epsilon-iron monosilicide / AM05 (remark: doubtful: the gap is so narrow that the bands may be crossed or inverted) / calculated band gap: 0.12 eV; vs experimental value: band gap 0.05 eV (B20 (ε))
HfWFe2 (space group Pmmm), on the lattice of HfWRu2 / DFT (PBE) / calculated band gap: 0.00 eV